Calculated properties

compound, symmetry, system, method, remark, result
Pb₆S₂Se₃Te, #164, "neutral vacancy on the selenium sublattice (V_Se) (site 2 of 2), periodic cell with 36 atoms", DFT-HSE06, -, calculated widest band gap in the vicinity of the Fermi level 0.479 eV; calculated gap between the highest occupied and lowest unoccupied levels 0.479 eV
Sr₃YZn₄, #123, -, DFT-r2SCAN, -, calculated band-gap energy 0.00 eV
Ca2Pd, P-62m, "(10-10) surface, 13.6 Å film", DFT-PBEsol, -, WF 2.62 eV
YPdAuIn (110) surface, #216, 9.6-Å-thick slab, rev-vdW-DF2, -, density of states N(E) averaged over approximately E_F ± 0.2 eV 0.623 states/eV per atom
MnAuZn2, I-4m2, "(100) surface, 6.0 Å film", DFT-PBEsol, -, surface energy σ 1.44 J/m2
YScPd, #157, -, DFT-r2SCAN, -, density of states N(E) averaged over approximately E_F ± 0.4 eV 1.009 states/eV per atom
TiCrN (100) surface, #129, 5.9-Å-thick slab, MS1, doubtful, density of states N(E) averaged over approximately E_F ± 0.2 eV 0.436 states/eV per atom; spin polarization near the Fermi level 31.69 %; largest single-site spin moment (m_max) 2.282 μ_B
WRuCu₂Al₆ (010) surface, #38, 6.4-Å-thick slab, HISS+SOC, doubtful: it includes the strain energy of another functional's geometry, surface energy σ 1.51 J/m2
SrCaAl₄O₈, #44, "nitrogen replacing oxygen (N_O) (site 1 of 3), 1-in-24 replacement", DFT (LDA), doubtful: it includes the strain energy of another functional's geometry, substitutional energy 5.41 eV
delta-strontium metasilicate, -, "lutetium replacing strontium (Lu_Sr) (site 3 of 3), 1-in-6 replacement", DFT-r2SCAN, -, substitutional energy 1.73 eV
Ni3Sn-type Ti₃In, -, "platinum replacing indium (Pt_In), 1-in-6 replacement", DFT-r2SCAN, -, density of states N(E) averaged over approximately E_F ± 0.4 eV 1.199 states/eV per atom
BaHfSe₃ (001) surface, #63, 10.4-Å-thick slab, optB88-vdW, -, conduction band minimum below the vacuum level 3.38 eV
Ni₅Cu (112̄0) surface, #187, 3.7-Å-thick slab, DFT-PBEsol, -, surface energy σ 2.54 J/m2
TiNb3CN3, Pm-3m, "P substituting for C, 1 in 4", DFT-PBEsol, -, density of states N(E) averaged over approximately E_F ± 0.4 eV 0.418 states/eV per atom
Pt₅PdGe₂Si, #8, "neutral vacancy on the platinum sublattice (V_Pt) (site 2 of 3), pure-element reservoirs, 27-atom supercell", DFT-PBEsol, -, E_f 0.92 eV
LaAuZn₂In, #119, -, DFT-r2SCAN, -, density of states N(E) averaged over approximately E_F ± 0.4 eV 0.590 states/eV per atom